Relaxed structures from a DFT study of Rh on Al's site in In3AlAs4 (P-43m)

They can include metastable forms and reference structures, such as a clean host or a free molecule. Learned potentials proposed many of the starting structures, and made any amorphous part.

A periodic cell (Al5As24In18Rh), relaxed in r2SCAN+rVV10:
48
Lattice="-5.9727 -5.9727 5.9727 -5.9727 5.9727 5.9727 -5.9727 0 -11.9455" pbc="T T T"
As -7.418 1.441 -7.4
As -10.582 -1.462 -7.334
In -8.982 -3.059 -5.996
Al -5.983 0.009 -5.962
In -8.941 3.056 -5.998
As -10.612 -4.703 -4.686
As -7.446 -1.445 -4.573
As -10.517 1.503 -4.563
As -4.526 1.435 -4.524
In -11.939 -3.075 -3.058
In -14.803 0.005 -3.109
In -5.992 -2.971 -3.002
In -8.974 0.025 -3.013
In -2.983 -0.015 -2.951
In -11.952 3.096 -3.035
As -10.521 -1.461 -1.487
As -16.363 -1.269 -1.501
As -13.34 1.463 -1.492
As -4.588 -1.413 -1.422
As -7.403 1.427 -1.431
As -10.508 4.57 -1.419
In -8.962 -2.969 -0.002
Al -11.927 0.013 -0.046
Al -5.995 0.008 0.045
In -8.958 2.987 -0.002
As -13.332 -1.411 1.42
As -10.514 1.429 1.43
As -7.412 4.572 1.421
As -7.401 -1.465 1.488
As -1.553 -1.258 1.499
As -4.584 1.461 1.487
In -14.937 -0.018 2.949
In -11.926 -2.971 2.999
In -8.946 0.024 3.01
In -5.967 3.093 3.029
In -5.977 -3.074 3.054
In -3.116 0.011 3.106
As -13.397 1.436 4.52
As -10.478 -1.439 4.571
As -7.403 1.503 4.562
As -7.312 -4.698 4.685
In -8.943 -3.056 5.988
Al -11.94 0.014 5.963
Al -5.975 0.049 5.973
In -8.971 3.06 5.997
Rh -5.973 5.725 5.967
As -7.339 -1.466 7.332
As -10.499 1.442 7.401

A periodic cell (Al5As24In18Rh, atomic moments summing to 1.4 μB), relaxed in r2SCAN+rVV10:
48
Lattice="-5.9727 -5.9727 5.9727 -5.9727 5.9727 5.9727 -5.9727 0 -11.9455" pbc="T T T"
As -7.442 1.449 -7.4
In -8.977 -3.05 -5.975
Al -6.008 0.004 -5.985
In -8.976 3.053 -5.98
As -7.433 -1.446 -4.561
As -4.572 1.445 -4.572
As -10.522 1.467 -4.559
As -10.523 -4.664 -4.545
In -11.934 -3.042 -3.007
In -5.98 -2.977 -2.995
In -14.875 -0.011 -3.034
In -8.969 0.014 -3.01
In -3.032 -0.002 -3.036
In -11.937 3.047 -3.009
As -10.517 -1.437 -1.459
As -13.354 1.442 -1.463
As -4.563 -1.412 -1.439
As -7.404 1.424 -1.439
As -10.511 4.559 -1.413
In -8.962 -2.971 -0.003
Al -11.935 0.006 -0.015
Al -5.986 0.002 0.015
Rh -0.005 -0.005 0.003
In -8.959 2.976 -0.003
As -13.356 -1.413 1.436
As -1.433 -1.309 1.432
As -10.512 1.426 1.437
As -7.407 4.559 1.411
As -7.403 -1.442 1.457
As -4.568 1.441 1.459
In -11.938 -2.977 2.992
In -5.983 -3.044 3.003
In -14.885 -0.005 3.031
In -8.95 0.013 3.006
In -3.048 -0.006 3.034
In -5.978 3.047 3.003
As -7.401 -4.662 4.548
As -4.576 -1.473 4.572
As -10.49 -1.441 4.559
As -13.351 1.447 4.568
As -7.395 1.466 4.556
In -8.945 -3.047 5.968
Al -11.915 0.008 5.982
Al -5.975 0.007 5.974
In -8.94 3.053 5.972
As -7.374 -1.472 7.373
As -10.475 1.449 7.398
As -10.522 -1.31 10.52

A periodic cell (Al5As24In18Rh, charge +2), relaxed in r2SCAN+rVV10:
48
Lattice="-5.9727 -5.9727 5.9727 -5.9727 5.9727 5.9727 -5.9727 0 -11.9455" pbc="T T T"
In -8.964 0.043 -8.94
As -7.404 1.452 -7.393
In -8.945 -2.976 -6.008
Al -5.982 0.003 -5.954
In -8.968 2.999 -5.931
As -10.574 -4.607 -4.605
As -7.416 -1.437 -4.538
As -10.509 1.422 -4.541
As -4.534 1.433 -4.536
In -11.974 -2.976 -2.987
In -8.942 0.002 -2.971
In -3.005 -0.04 -2.996
In -11.889 2.995 -2.99
In -5.97 2.979 -2.981
As -10.502 -1.444 -1.444
As -4.565 -1.421 -1.423
As -13.375 1.445 -1.448
As -7.394 1.433 -1.421
As -10.52 4.564 -1.418
In -8.958 -2.997 -0.005
Al -11.936 0.001 -0.023
Al -5.985 0.003 0.023
Rh -0.011 0.002 0.01
In -8.961 2.978 -0.004
As -13.353 -1.425 1.42
As -7.415 -1.447 1.439
As -1.388 -1.37 1.38
As -10.521 1.432 1.42
As -7.402 4.562 1.414
As -4.547 1.448 1.451
In -5.943 -2.975 2.98
In -14.911 -0.044 2.99
In -8.974 -0.002 2.967
In -11.947 2.981 2.977
In -6.031 3 2.988
As -10.5 -1.44 4.534
As -4.542 -1.43 4.543
As -13.384 1.432 4.527
As -7.411 1.422 4.538
As -7.341 -4.606 4.601
Al -11.938 -0.002 5.948
In -8.957 2.993 5.926
In -8.97 -2.98 6.004
Al -5.975 0.01 5.973
As -7.408 -1.425 7.404
As -10.521 1.446 7.393
In -8.956 0.045 8.938
As -10.578 -1.351 10.579

A periodic cell (Al5As24In18Rh, charge -2), relaxed in r2SCAN+rVV10:
48
Lattice="-5.9727 -5.9727 5.9727 -5.9727 5.9727 5.9727 -5.9727 0 -11.9455" pbc="T T T"
As -7.324 -1.176 -10.572
As -7.504 1.438 -7.411
As -10.573 -1.526 -7.335
Rh -11.938 -5.723 -5.964
Al -11.94 -0.001 -5.963
Al -6.033 0.027 -6.018
In -9.016 3.113 -6.032
In -8.984 -3.113 -5.938
As -13.307 -1.525 -4.594
As -7.428 -1.439 -4.573
As -10.533 1.497 -4.563
As -4.602 1.47 -4.619
As -10.425 -4.698 -4.435
In -3.076 -0.001 -3.109
In -11.91 -3.1 -2.998
In -5.982 -2.956 -2.977
In -14.857 -0.126 -3.008
In -8.986 0.022 -3.032
In -12.01 3.1 -3.042
As -10.534 -1.415 -1.454
As -13.344 1.43 -1.478
As -7.401 1.424 -1.453
As -4.546 -1.405 -1.432
As -10.516 4.54 -1.399
As -16.55 -1.177 -1.349
In -8.957 -2.923 0.005
Al -11.937 0.03 0.006
Al -5.967 0.027 0.015
In -8.95 2.968 0.008
As -13.357 -1.408 1.448
As -7.383 4.541 1.416
As -7.375 -1.419 1.467
As -10.501 1.427 1.47
As -4.558 1.43 1.491
In -5.993 -3.103 3.008
In -11.921 -2.957 2.995
In -3.053 -0.127 3.022
In -8.917 0.023 3.045
In -14.826 -0.004 3.121
In -5.888 3.103 3.058
As -7.477 -4.7 4.451
As -10.476 -1.434 4.588
As -13.306 1.473 4.634
As -7.368 1.497 4.576
In -8.922 -3.11 5.945
Al -11.873 0.032 6.032
In -8.878 3.12 6.041
As -10.395 1.444 7.42

A periodic cell (Al5As24In18Rh, charge -2, atomic moments summing to 1.4 μB), relaxed in r2SCAN+rVV10:
48
Lattice="-5.9727 -5.9727 5.9727 -5.9727 5.9727 5.9727 -5.9727 0 -11.9455" pbc="T T T"
As -7.393 1.419 -7.429
Al -5.968 0.013 -5.989
In -8.948 3.013 -6.043
In -9.002 -3.036 -5.924
As -10.603 -4.653 -4.639
As -7.414 -1.411 -4.56
As -10.527 1.489 -4.557
As -4.537 1.445 -4.547
In -11.889 -3.037 -3.04
In -5.984 -2.955 -2.982
In -14.871 -0.05 -3.04
In -8.98 0.035 -3.012
In -2.955 0.055 -2.955
In -12.011 3.032 -2.996
As -16.426 -1.369 -1.475
As -10.529 -1.408 -1.443
As -4.539 -1.417 -1.432
As -13.384 1.431 -1.429
As -7.399 1.441 -1.441
As -10.508 4.551 -1.437
In -8.961 -2.945 -0.001
Al -11.959 0.013 0.002
Al -5.965 0.011 -0.001
In -8.96 2.996 -0.002
As -13.382 -1.418 1.431
As -7.393 -1.412 1.445
As -10.521 1.442 1.44
As -4.535 1.428 1.425
As -7.412 4.55 1.437
As -1.488 -1.361 1.468
In -11.936 -2.955 2.981
In -6.026 -3.037 3.039
In -3.049 -0.052 3.035
In -8.942 0.034 3.01
In -14.966 0.055 2.951
In -5.909 3.028 2.991
As -13.386 1.446 4.546
As -7.317 -4.652 4.636
As -4.59 -1.453 4.592
As -10.509 -1.408 4.56
As -7.394 1.488 4.556
In -8.919 -3.035 5.918
Al -11.956 0.015 5.989
Al -5.975 0.022 5.973
In -8.968 3.018 6.039
Rh -5.97 5.785 5.966
As -7.357 -1.456 7.354
As -10.525 1.422 7.426

A periodic cell (Al5As24In18Rh, charge -4), relaxed in r2SCAN+rVV10:
48
Lattice="-5.9727 -5.9727 5.9727 -5.9727 5.9727 5.9727 -5.9727 0 -11.9455" pbc="T T T"
As -7.379 1.382 -7.471
As -10.537 -1.45 -7.372
As -10.585 4.599 -7.317
In -8.962 2.977 -6.103
Al -11.939 -0.005 -5.963
Al -5.941 0.028 -6.023
In -8.994 -2.991 -5.862
As -10.569 -4.608 -4.595
As -13.34 -1.451 -4.556
As -4.54 1.469 -4.577
As -13.27 4.621 -4.636
As -7.358 -1.366 -4.537
As -10.526 1.477 -4.545
In -11.847 -3.006 -3.011
In -8.974 0.045 -3.004
In -2.939 0.096 -2.969
In -12.093 2.986 -2.993
In -5.968 -2.935 -2.942
In -14.944 -0.134 -2.932
As -10.516 4.522 -1.458
As -4.48 -1.426 -1.416
As -10.534 -1.349 -1.394
As -13.426 1.402 -1.369
As -7.385 1.458 -1.443
In -8.953 -2.899 0.011
Rh -17.889 0.019 -0.004
Al -5.924 0.026 -0.037
In -8.954 3.011 0.006
Al -11.982 0.029 0.054
As -13.424 -1.425 1.431
As -7.374 -1.347 1.416
As -4.474 1.399 1.383
As -10.525 1.464 1.461
As -7.389 4.518 1.472
In -2.96 -0.151 2.937
In -6.061 -3.007 3.031
In -11.944 -2.936 2.963
In -8.938 0.048 3.02
In -14.962 0.097 2.982
In -5.821 2.973 3.001
As -7.325 -4.621 4.615
As -10.548 -1.367 4.555
As -13.367 1.468 4.6
As -7.383 1.474 4.565
In -8.903 -2.993 5.87
Al -11.963 0.028 6.041
In -8.934 2.988 6.121
As -10.527 1.394 7.48

A periodic cell (Al5As24In18Rh, charge -3, atomic moments summing to 0.7 μB), relaxed in r2SCAN+rVV10:
48
Lattice="-5.9727 -5.9727 5.9727 -5.9727 5.9727 5.9727 -5.9727 0 -11.9455" pbc="T T T"
As -7.336 -1.3 -10.559
As -7.435 1.41 -7.438
As -10.557 -1.483 -7.349
In -8.975 3.043 -6.062
Rh -11.931 -5.93 -5.974
Al -11.94 0.002 -5.964
Al -5.986 0.023 -6.018
In -8.993 -3.055 -5.897
As -13.32 -1.486 -4.58
As -7.398 -1.404 -4.555
As -10.527 1.49 -4.555
As -4.576 1.473 -4.596
As -10.527 -4.653 -4.536
In -11.874 -3.048 -3.003
In -5.973 -2.942 -2.959
In -14.889 -0.124 -2.982
In -8.979 0.038 -3.018
In -2.995 0.078 -3.028
In -12.037 3.037 -3.001
As -10.532 -1.376 -1.423
As -4.509 -1.405 -1.433
As -16.528 -1.311 -1.379
As -13.384 1.415 -1.421
As -7.394 1.445 -1.444
As -10.508 4.541 -1.43
In -8.957 -2.909 0.011
Al -11.959 0.029 0.033
Al -5.948 0.02 -0.013
In -8.952 2.997 0.008
As -13.395 -1.405 1.446
As -7.374 -1.385 1.447
As -4.516 1.408 1.429
As -7.392 4.54 1.447
As -10.512 1.45 1.465
In -6.023 -3.056 3.023
In -11.937 -2.941 2.979
In -3.013 -0.13 2.992
In -8.927 0.04 3.033
In -14.908 0.078 3.039
In -5.858 3.03 3.009
As -7.383 -4.655 4.557
As -10.514 -1.396 4.57
As -13.337 1.476 4.618
As -7.373 1.49 4.567
In -8.917 -3.048 5.904
Al -11.922 0.03 6.035
In -8.917 3.052 6.069
As -10.462 1.42 7.446

A periodic cell (Al5As24In18Rh, charge -1, atomic moments summing to 0.7 μB), relaxed in r2SCAN+rVV10:
48
Lattice="-5.9727 -5.9727 5.9727 -5.9727 5.9727 5.9727 -5.9727 0 -11.9455" pbc="T T T"
As -7.441 1.452 -7.398
In -9.009 -3.098 -5.954
Al -6.006 0.01 -5.983
In -8.961 3.085 -6.006
As -10.589 -4.74 -4.623
As -7.452 -1.446 -4.579
As -4.564 1.45 -4.561
As -10.529 1.513 -4.564
In -14.802 -0.016 -3.109
In -11.906 -3.09 -3.047
In -5.991 -2.96 -2.999
In -8.982 0.032 -3.027
In -3.001 0.036 -3
In -11.972 3.092 -3.01
As -10.525 -1.441 -1.479
As -16.386 -1.275 -1.521
As -13.347 1.447 -1.473
As -4.57 -1.398 -1.446
As -7.407 1.428 -1.442
As -10.503 4.57 -1.412
In -8.962 -2.954 -0.002
Al -11.934 0.009 -0.024
Al -5.989 0.004 0.024
In -8.959 2.986 -0.002
As -13.35 -1.398 1.444
As -10.512 1.431 1.44
As -7.416 4.572 1.412
As -7.398 -1.445 1.48
As -1.533 -1.265 1.52
As -4.577 1.446 1.467
In -6.009 -3.089 3.044
In -11.928 -2.96 2.997
In -14.919 0.035 2.997
In -8.938 0.032 3.024
In -5.949 3.089 3.003
In -3.12 -0.009 3.106
As -7.332 -4.738 4.62
As -4.616 -1.488 4.616
As -10.471 -1.441 4.578
As -13.359 1.452 4.559
As -7.391 1.512 4.563
In -8.912 -3.096 5.946
Al -11.917 0.015 5.982
Al -5.975 0.035 5.974
In -8.953 3.089 6.004
Rh -5.973 5.72 5.969
As -7.331 -1.492 7.329
As -10.476 1.454 7.398

A periodic cell (Al5As24In18Rh, charge -1, atomic moments summing to 2.1 μB), relaxed in r2SCAN+rVV10 with forces of up to 0.12 eV/Å left:
48
Lattice="-5.9727 -5.9727 5.9727 -5.9727 5.9727 5.9727 -5.9727 0 -11.9455" pbc="T T T"
As -7.396 1.427 -7.423
In -8.976 -2.992 -5.952
Al -5.969 0.007 -5.987
In -8.97 2.988 -6.012
As -10.548 -4.57 -4.574
As -4.541 1.437 -4.551
As -7.398 -1.418 -4.547
As -10.518 1.44 -4.544
In -11.921 -2.99 -3.005
In -5.973 -2.971 -2.979
In -8.961 0.01 -2.993
In -2.969 0.028 -2.977
In -11.978 2.988 -2.993
As -10.521 -1.411 -1.425
As -4.53 -1.427 -1.428
As -13.392 1.426 -1.422
As -7.397 1.438 -1.436
As -10.516 4.543 -1.439
In -8.96 -2.971 -0.003
Al -11.962 0.006 0.009
Al -5.961 0.007 -0.008
Rh -0.006 -0.004 0.003
In -8.961 2.991 -0.003
As -13.39 -1.431 1.428
As -7.399 -1.413 1.423
As -10.523 1.438 1.433
As -4.527 1.427 1.421
As -7.404 4.539 1.437
In -11.944 -2.972 2.977
In -5.996 -2.989 3
In -14.948 0.028 2.972
In -8.957 0.011 2.989
In -2.975 -0.034 2.972
In -5.939 2.99 2.991
As -10.522 -1.416 4.545
As -4.548 -1.429 4.548
As -13.378 1.437 4.547
As -7.402 1.44 4.542
As -7.37 -4.57 4.569
As -4.577 4.571 4.574
In -8.943 -2.994 5.945
Al -11.953 0.006 5.985
Al -5.975 0.001 5.973
In -8.953 2.985 6.006
As -7.401 -1.43 7.397
As -10.525 1.425 7.421
As -7.378 4.561 7.375
In -8.972 -0.034 8.972

A periodic cell (Al5As24In18Rh, charge +1, atomic moments summing to 0.7 μB), relaxed in r2SCAN+rVV10:
48
Lattice="-5.9727 -5.9727 5.9727 -5.9727 5.9727 5.9727 -5.9727 0 -11.9455" pbc="T T T"
As -7.406 1.436 -7.403
In -8.952 -3.005 -6.007
Al -5.977 0.004 -5.961
In -8.942 3.012 -5.966
As -10.574 -4.636 -4.64
As -7.427 -1.436 -4.554
As -10.512 1.459 -4.556
As -4.53 1.433 -4.53
In -11.958 -3.024 -3.022
In -5.983 -2.984 -2.999
In -8.96 0.012 -2.991
In -2.999 -0.03 -2.972
In -11.918 3.044 -3.02
As -10.513 -1.454 -1.465
As -13.356 1.455 -1.473
As -4.579 -1.421 -1.421
As -16.453 -1.327 -1.418
As -7.399 1.428 -1.426
As -10.511 4.565 -1.424
In -8.961 -2.984 -0.004
Al -11.931 0.009 -0.035
Al -5.99 0.006 0.034
In -8.959 2.983 -0.003
As -13.34 -1.422 1.416
As -1.471 -1.324 1.426
As -10.516 1.43 1.424
As -7.407 4.565 1.423
As -7.407 -1.458 1.462
As -4.568 1.455 1.469
In -11.935 -2.983 2.995
In -5.96 -3.024 3.018
In -14.918 -0.034 2.967
In -8.958 0.011 2.987
In -3.047 0.021 3.041
In -5.998 3.043 3.015
As -13.391 1.433 4.525
As -7.353 -4.63 4.643
As -10.496 -1.431 4.551
As -4.571 -1.443 4.57
As -7.407 1.459 4.553
In -8.971 -3.002 6.002
Al -11.945 0.007 5.959
Al -5.975 0.022 5.974
In -8.973 3.015 5.96
Rh -5.978 5.892 5.973
As -7.379 -1.443 7.376
As -10.512 1.437 7.404
In -8.902 0.016 8.904

A periodic cell (Al11As48In36Rh, atomic moments summing to 1.4 μB), relaxed in r2SCAN+rVV10:
96
Lattice="5.9727 11.9455 5.9727 5.9727 5.9727 -11.9455 -5.9727 11.9455 -5.9727" pbc="T T T"
As 1.365 19.301 -16.485
In 0.009 14.939 -14.94
In 2.976 17.941 -14.925
As 4.543 13.362 -13.365
As 1.433 16.488 -13.37
As 4.551 19.346 -13.362
Al 5.97 11.93 -11.933
In 2.984 14.922 -11.94
Al 0 17.901 -11.936
Al 5.974 17.91 -11.94
In 2.99 20.901 -11.939
As 4.54 10.508 -10.506
As 1.417 13.368 -10.512
As 7.397 13.373 -10.519
As -1.44 16.486 -10.501
As 4.54 16.486 -10.513
As 1.423 19.345 -10.517
As 4.54 22.467 -10.512
In 3.029 6.004 -8.992
In 0.005 8.96 -8.964
In 2.986 11.947 -8.954
In 8.957 11.947 -8.96
In 5.976 14.93 -8.955
In 2.981 17.916 -8.958
In 5.97 20.9 -8.963
In 2.983 23.902 -8.962
In 5.99 8.97 -8.941
In -0.022 14.91 -8.948
As 4.558 7.406 -7.389
As 1.427 10.517 -7.399
As 7.41 10.531 -7.385
As -1.452 13.356 -7.379
As 4.548 13.374 -7.396
As 1.423 16.474 -7.41
As 7.411 16.498 -7.413
As 4.549 19.339 -7.402
As 1.429 22.465 -7.409
As 7.389 22.465 -7.401
As 4.538 25.328 -7.399
As 10.546 19.289 -7.348
In 2.982 2.984 -5.962
Al 0.024 5.966 -5.982
In 2.989 8.964 -5.965
Rh -5.947 11.931 -5.98
Al -0.011 11.926 -5.958
Al 5.98 11.953 -5.963
In 2.984 14.925 -5.97
In 8.988 14.95 -5.991
Al -0.01 17.889 -5.983
Al 5.981 17.906 -5.973
In 2.986 20.897 -5.985
In 8.971 20.908 -5.997
Al 5.959 23.889 -5.965
In -3.021 14.903 -5.946
As 10.591 16.525 -4.603
As 1.426 19.327 -4.573
As 7.409 19.355 -4.561
As 1.426 7.405 -4.54
As -1.45 10.513 -4.534
As 4.545 10.527 -4.535
As 1.418 13.373 -4.546
As 7.414 13.4 -4.55
As -1.444 16.475 -4.542
As 4.541 16.49 -4.546
As 4.513 22.463 -4.526
In 2.976 5.971 -2.975
In -0.013 8.957 -2.979
In 5.97 8.954 -2.984
In 2.983 11.957 -2.981
In -0.004 14.929 -2.98
In 5.976 14.938 -2.986
In 2.988 17.924 -2.993
In 0.003 20.881 -3.009
In 2.939 23.883 -2.95
As 7.436 16.495 -1.455
As 1.421 4.53 -1.42
As 4.542 7.397 -1.423
As 1.428 10.517 -1.432
As 4.553 13.378 -1.427
As 1.431 16.496 -1.436
As -1.422 19.339 -1.436
As 4.562 19.337 -1.435
As 1.363 22.432 -1.389
In 2.983 8.958 0.002
Al 5.97 11.933 0.003
In 2.987 14.935 -0.005
Al 0.002 17.913 0.003
In 2.988 20.894 -0.013
As 4.538 10.518 1.432
As 1.426 13.38 1.418
As 7.384 13.372 1.438
As 4.554 16.485 1.425
As 1.433 19.342 1.428
In 2.997 11.973 2.987
In 5.95 14.917 3.008
In 2.988 17.914 2.986

A periodic cell (Al11As48In36Rh, atomic moments summing to 1.4 μB), relaxed in r2SCAN+rVV10:
96
Lattice="5.9727 11.9455 5.9727 5.9727 5.9727 -11.9455 -5.9727 11.9455 -5.9727" pbc="T T T"
As 1.351 19.317 -16.477
In 2.984 11.942 -14.927
In 0.007 14.922 -14.921
In 2.966 17.924 -14.929
As 4.539 13.37 -13.368
As 1.427 16.484 -13.361
As 4.541 19.347 -13.369
In 3.005 8.953 -11.954
Al -0.004 11.942 -11.933
Al 5.969 11.943 -11.94
In 2.982 14.924 -11.934
Al -0.003 17.918 -11.943
Al 5.971 17.911 -11.945
In 2.987 20.902 -11.934
As 4.546 10.515 -10.51
As 1.422 13.365 -10.504
As 7.4 13.369 -10.512
As -1.43 16.485 -10.516
As 4.548 16.484 -10.512
As 1.427 19.34 -10.511
As 4.55 22.461 -10.515
In 3.024 5.967 -8.976
In 0.009 8.953 -8.961
In 2.984 11.936 -8.95
In -0.022 14.917 -8.953
In 5.982 14.933 -8.951
In 2.982 17.908 -8.955
In 5.974 20.902 -8.957
In 2.986 23.883 -8.957
In 5.978 8.981 -8.93
As 4.543 7.406 -7.392
As 1.421 10.514 -7.39
As 7.411 10.533 -7.375
As -1.459 13.359 -7.393
As 4.544 13.374 -7.4
As 1.419 16.473 -7.402
As 7.419 16.497 -7.4
As 4.545 19.339 -7.403
As 1.424 22.458 -7.397
As 7.399 22.458 -7.394
As 4.54 25.31 -7.395
Al 0.008 5.985 -5.982
In 2.983 8.961 -5.965
Al -0.015 11.944 -5.968
Al 5.979 11.965 -5.963
In -3.027 14.907 -5.956
In 2.982 14.926 -5.97
In 8.998 14.954 -5.977
Al -0.013 17.902 -5.984
Al 5.983 17.919 -5.974
In 2.987 20.898 -5.977
As 4.552 16.484 -4.553
As 10.61 16.528 -4.579
As 1.434 19.317 -4.564
As 1.426 7.401 -4.536
As -1.45 10.517 -4.547
As 4.553 10.522 -4.545
As 1.424 13.366 -4.541
As 7.424 13.393 -4.54
As -1.441 16.474 -4.545
As 7.418 19.341 -4.546
As 4.538 22.45 -4.537
In 2.98 5.96 -2.982
In -0.016 8.96 -2.988
In 5.969 8.956 -2.985
In 2.986 11.94 -2.986
In -0.001 14.929 -2.986
In 5.979 14.938 -2.985
In -2.986 17.915 -2.985
In 2.992 17.906 -2.993
In 0.012 20.883 -3.014
In 2.952 23.863 -2.969
As 1.415 4.535 -1.423
As 4.536 7.396 -1.429
As 1.423 10.511 -1.429
As 4.546 13.373 -1.432
As 1.426 16.489 -1.431
As 7.414 16.496 -1.437
As -1.421 19.344 -1.437
As 4.54 19.347 -1.438
As 1.352 22.459 -1.4
Rh 0.011 0.015 -0.012
In 2.982 8.956 0.003
Al 5.971 11.946 0.001
In 2.987 14.933 -0.007
In 8.954 14.929 0.004
Al 0 17.919 -0.002
In 2.966 20.905 -0.012
As 4.547 10.513 1.425
As 1.429 13.375 1.426
As 7.397 13.369 1.434
As 4.54 16.504 1.41
As 1.429 19.34 1.431
In 3.008 11.96 2.987
In 5.957 14.939 2.975
As 4.587 13.357 4.566

A periodic cell (Al11As48In36Rh, charge +2), relaxed in r2SCAN+rVV10:
96
Lattice="5.9727 11.9455 5.9727 5.9727 5.9727 -11.9455 -5.9727 11.9455 -5.9727" pbc="T T T"
In 0.026 14.933 -14.93
As 4.547 13.378 -13.369
As 1.424 16.492 -13.368
As 4.541 19.354 -13.374
As 4.545 25.316 -13.369
Rh 5.971 5.973 -11.943
In 2.982 8.965 -11.91
Al 0.005 11.952 -11.937
In -2.974 14.943 -11.943
In 2.996 14.932 -11.939
Al 0.004 17.921 -11.935
In 2.986 20.897 -11.936
Al 5.97 23.875 -11.945
As 4.548 10.524 -10.516
As 1.427 13.382 -10.514
As 7.4 13.382 -10.516
As -1.427 16.494 -10.512
As 4.539 16.498 -10.51
As 1.426 19.347 -10.512
As 7.404 19.355 -10.51
As 4.544 22.458 -10.515
As 7.395 25.311 -10.52
In 5.944 8.961 -8.953
In 8.949 11.949 -8.967
In -2.979 11.977 -8.965
In 2.981 11.958 -8.95
In 0.007 14.949 -8.955
In 5.963 14.93 -8.968
In 2.976 17.92 -8.954
In 8.95 17.887 -8.966
In 5.962 20.899 -8.955
In 2.982 23.879 -8.962
In 2.976 6.002 -8.949
In 0 8.97 -8.946
As 4.545 7.397 -7.395
As 1.431 10.521 -7.399
As 7.414 10.502 -7.41
As -1.424 13.372 -7.397
As 4.545 13.38 -7.401
As 1.426 16.498 -7.386
As 7.392 16.494 -7.398
As 4.536 19.344 -7.398
As 1.423 22.46 -7.403
As 7.405 22.453 -7.407
As 4.539 25.32 -7.415
As 10.573 19.282 -7.339
Al 0.005 5.979 -5.964
In 2.988 8.975 -5.965
Al 0.009 11.948 -5.967
Al 5.974 11.943 -5.99
In -2.981 14.935 -5.998
In 2.982 14.931 -5.972
In 8.95 14.928 -6.001
Al -0.018 17.917 -5.968
Al 5.958 17.917 -5.972
In 2.975 20.9 -5.983
In -2.985 8.959 -5.942
As -4.601 13.31 -4.6
As 10.566 16.549 -4.6
As 1.43 7.408 -4.543
As -1.423 10.521 -4.546
As 4.556 10.525 -4.546
As 1.431 13.375 -4.544
As 7.409 13.375 -4.543
As -1.439 16.476 -4.528
As 4.539 16.488 -4.547
As 1.426 19.35 -4.531
As 7.391 19.344 -4.543
As 4.53 22.453 -4.543
In 0.034 2.991 -2.986
In -2.978 5.979 -2.977
In 2.994 5.985 -2.99
In 0.004 8.959 -2.975
In 5.971 8.958 -2.99
In -2.979 11.918 -2.977
In 2.989 11.947 -2.995
In 0.008 14.924 -2.985
In 5.959 14.928 -2.995
In 2.981 17.907 -2.988
In -0.032 20.904 -2.991
As 1.429 4.551 -1.423
As 4.543 7.408 -1.425
As 1.433 10.525 -1.432
As 4.543 13.371 -1.433
As 1.428 16.485 -1.426
As 7.399 16.477 -1.437
As 4.529 19.348 -1.431
As 1.371 22.522 -1.373
Al 0.002 5.981 0.004
In 2.976 8.957 -0.008
Al 0 11.933 0.001
Al 5.971 11.944 -0.012
In 2.987 14.925 -0.008
As 4.545 10.522 1.422
As 7.399 13.371 1.422
As 4.537 16.477 1.436

A periodic cell (Al11As48In36Rh, charge -1, atomic moments summing to 2.1 μB), relaxed in r2SCAN+rVV10:
96
Lattice="5.9727 11.9455 5.9727 5.9727 5.9727 -11.9455 -5.9727 11.9455 -5.9727" pbc="T T T"
As 1.425 16.49 -13.388
In 2.98 14.934 -11.958
Al -0.003 17.913 -11.957
In 2.988 20.909 -11.946
As 4.546 10.503 -10.52
As 1.43 13.373 -10.519
As -1.431 16.488 -10.519
As 4.544 16.483 -10.52
As 1.425 19.343 -10.522
As 4.546 22.468 -10.517
In 6.003 8.946 -8.971
In 2.991 11.935 -8.967
In -0.011 14.921 -8.959
In 5.982 14.934 -8.954
In 2.988 17.918 -8.964
In -0.001 20.901 -8.959
In 5.975 20.907 -8.961
In 2.983 23.891 -8.954
In 5.938 26.887 -8.97
As 4.544 7.397 -7.415
As 1.426 10.515 -7.403
As 7.4 10.526 -7.395
As -1.443 13.37 -7.401
As 4.543 13.37 -7.404
As 1.428 16.483 -7.409
As 7.415 16.488 -7.4
As 4.55 19.341 -7.403
As 10.547 19.314 -7.369
As 1.426 22.459 -7.396
As 7.399 22.469 -7.405
As 4.542 25.311 -7.391
In 2.986 8.947 -5.983
Al -0.012 11.94 -5.976
Al 5.967 11.941 -5.966
In 2.987 14.928 -5.972
Al 0.006 17.914 -5.978
Al 5.988 17.913 -5.973
In 2.994 20.901 -5.973
In 8.973 20.89 -6.006
Al 5.975 23.886 -5.973
In -2.998 14.918 -5.942
In 8.969 14.941 -5.939
As -4.572 13.346 -4.571
As 10.539 16.511 -4.567
As 1.433 19.339 -4.554
As 1.426 7.4 -4.542
As -1.442 10.518 -4.548
As 4.536 10.51 -4.545
As 1.422 13.371 -4.546
As 7.39 13.366 -4.538
As -1.423 16.499 -4.545
As 4.55 16.487 -4.547
As 7.417 19.342 -4.547
As 4.555 22.458 -4.549
In 2.978 5.963 -2.982
In -0.013 8.962 -2.993
In 2.981 11.945 -2.985
In -3.002 11.975 -3.001
In -0.002 14.936 -2.985
In 5.972 14.929 -2.978
In -2.978 17.927 -2.978
In 2.992 17.919 -2.989
In 8.968 17.883 -2.997
In 0.033 20.914 -2.976
In 5.981 20.893 -2.995
In 2.975 23.856 -2.976
As 1.426 4.529 -1.427
As -1.429 7.396 -1.429
As 4.541 7.397 -1.429
As 1.426 10.51 -1.428
As -1.424 13.374 -1.423
As 4.542 13.368 -1.422
As 1.428 16.495 -1.427
As 7.396 16.485 -1.416
As 4.555 19.339 -1.43
As -1.426 19.362 -1.425
As 1.405 22.483 -1.404
Al 0 5.959 0
In 2.992 8.961 0.01
Al 0 11.941 0
Al 5.973 11.941 0.015
In 2.984 14.933 0.003
In 8.951 14.92 0.008
Al 0.001 17.931 0.001
Al 5.971 17.913 0.004
In 2.975 20.914 -0.034
Rh 0.002 23.881 0.003
As 1.427 7.396 1.428
As 4.545 10.516 1.442
As 1.422 13.372 1.423
As 7.398 13.369 1.445
As 4.54 16.495 1.427
As 1.425 19.363 1.426
In 3.002 11.976 3.002
In 5.939 14.916 3.002
In 2.977 17.927 2.977
